RhY₆S₅ (No. 12) | r2SCAN meta-GGA | density 5.07 g/cm³ | energy above competing phases 3 meV/atom | cohesive energy 5.77 eV/atom | states at Fermi level 0.54 per eV per atom